Calculated properties

rev-vdW-DF2//r²SCAN+rVV10 run on clean TiO2(110) (rutile), ligand transfer O* + COF2 → O-COF* + F*, which hands F to a top Ti atom (originally bonded to 5 O), cell area 1.15 nm² (remark: not checked against measurements; sensitive to the slab's thickness) finished: adsorption energy before reaction (negative if bound) = -0.97 eV, reaction energy referenced to the separated reactants = -2.20 eV
PBEsol on HSE06 geometries run on SiO2 on polar-face GaN, O vacancy with added F (charge 0; spin moment 1 μB; 1.0 Å into the amorphous SiO2 from the interface at the Ga face (0001) of GaN; nearest its centre are F at 0.0 Å, Si at 1.7 Å and Ga at 2.1 Å) in a stack (remark: atoms' shifts narrowly missed their lab check; one small model of the interface) finished: defect-induced initial-state Si 2p CLS of a single atom at 1.7 Å from the centre of the defect = 0.74 eV, defect-induced initial-state Ga 2p CLS of a single atom at 2.1 Å from the centre of the defect = 0.29 eV, defect-induced initial-state O 1s CLS of a single atom at 2.5 Å from the centre of the defect = 0.18 eV, defect-induced initial-state O 1s binding-energy shift averaged over 2 atoms 2.6 Å from the defect center = 0.45 eV, defect-induced initial-state N 1s CLS of a single atom at 2.8 Å from the centre of the defect = 0.35 eV, defect-induced initial-state Ga 2p CLS of a single atom at 3.0 Å from the centre of the defect = -0.60 eV
r²SCAN-D4//ωB97X-D3(BJ) run on gas-phase addition Mo((CH3)3CN)2Cl2 + CH3OH → Mo((CH3)3CNH)((CH3)3CN)(CH3O)Cl2 (remark: not checked against measurements) finished: ΔH_rxn at 298 K = -64.0 kJ/mol
ωB97M-V/SMD//B3LYP-D4 run on aqueous Ga-O scission with H2O2 as the etching species (no O-O cleavage, GaCl2(H2O)-OGa(OH)2(H2O) cluster for Ga2O3), 3 added explicit waters, c(etchant) = 1 mol/L, via initial addition of the new group to the metal (remark: this method missed its lab check; includes the metal's uptake of water; the metal may hold too few waters; forms with a further bridge, which can be much lower, were left out) finished: ΔG_RC relative to isolated reactants (T = 25 °C) = -2.4 kJ/mol, ΔG at 25 °C from the separated reactants to the first transition state (Ga–O bond formation with hydrogen transfer) = 16.0 kJ/mol, G(intermediate) − G(separated reactants) at 25 °C (bond intact, new non-aqua ligand on the metal) = -1.5 kJ/mol, ΔG_TS2 relative to the free reactants (Ga-O breaking, T = 25 °C) = 28.5 kJ/mol, ΔG of the product complex vs. separated reactants (25 °C) = 10.6 kJ/mol
r²SCAN ΔSCF on r²SCAN+rVV10 geometries run on Mo(110), with half a layer of O in threefold hollows (2×1), Mo atom (bonded to O and 4 Cl, and to O of the surface) of intact adsorbed MoOCl4, coverage 0.89 per nm² (remark: not checked against measurements; partly dissociated, with a bond stretched by over 18%; at best metastable, as a reacted form is lower; about the mean of a spin-split line; less sure for a transition metal in a compound) finished: work-function-corrected Mo 3d5/2 binding-energy shift (φ of the adsorbate-free surface added) relative to Mo coordinated by O and 4 Cl in the free MoOCl4 molecule = -6.22 eV, initial-state part of the Mo 3d5/2 shift (relative to Mo bonded to O and 4 Cl in gaseous MoOCl4, after adding the adsorbate-free surface's work function) = -2.77 eV, final-state (screening) part of the Mo 3d5/2 shift (relative to Mo bonded to O and 4 Cl in gaseous MoOCl4, after adding the adsorbate-free surface's work function) = -3.45 eV
optB88-vdW//rev-vdW-DF2 run on reaction CCCC* → 2 C2* on Sc/Si-terminated ScSi(010) (axes c < a < b) (remark: the same calculation in rev-vdW-DF2 missed its lab check) finished: E_a from the adsorbed reactant = 0.87 eV
r²SCAN run on amorphous mixed oxide of indium, gallium and zinc in the atomic proportions 1:4:1, O atom (bonded to 3 Ga; 3.08 Å from the defect) at interstitial H (charge -1; as H on metal; nearest metals Zn at 1.6 Å, Ga at 1.8 Å, Ga at 2.4 Å, Ga at 2.8 Å and Ga at 2.9 Å) (remark: such values missed their lab check; a learned potential made the glass; usually not the lowest form at this charge; includes a lasting rearrangement of the glass) finished: ¹⁷O C_Q = 6.41 MHz, quadrupole asymmetry parameter η = 0.15
rev-vdW-DF2 run on OH-terminated α-cristobalite SiO2(101) with 4.9 single Si-OH groups per nm², band of the O-H stretch of weakly hydrogen-bonded OH bonded to Si (the lower in wavenumber of 2 such; one mode per cell) at the reacting site after the step O-H* + MoCl5 → O-MoCl4* + HCl, simulation cell of 1.6 nm² (remark: the product may have lower forms) finished: mean length of the bonds involved in the stretch = 0.980 angstrom
ωB97X-D3(BJ) run on gas-phase reaction W(NH2)2Cl4 + NH3 → W(NH2)3Cl3 + HCl finished: 298 K reaction entropy at 1 bar = -5.1 J/(mol K), ΔZPE of reaction = -4.7 kJ/mol
ωB97X-D3(BJ) run on abstraction reaction TaBr5 + GeH3 → TaBr4 + GeH3Br in the gas phase finished: 298 K reaction entropy at 1 bar = 16.6 J/(mol K), ΔZPE of reaction = 7.9 kJ/mol
B3LYP-D4/C-PCM with 12 explicit outer waters run on aqueous [Ba(C2O4)(OH)(H2O)6]⁻, dodecahedral, singlet, ligand bound by 1 carboxyl O; ligand, in any protonation state: oxalate finished: average bond distance between Ba and the carboxyl O of the ligand = 2.765 angstrom, Ba–O(H) bond length (avg.) = 2.795 angstrom, mean Ba–O(H2O) bond length = 2.877 angstrom, number of H-bonds donated by the solute to the outer waters = 8, total number of HBs accepted from the outer solvating waters = 9
r²SCAN with HSE06 band edges run on monoclinic ordered In0.125Al0.875N (space group No. 8), Au_{In} defect, ordered structure, atoms exchanged with the bulk elements (remark: not checked against measurements) finished: defect formation energy with E_F halfway between the VBM and CBM = 4.89 eV, favored charge state for the Fermi level at the gap center = -1 e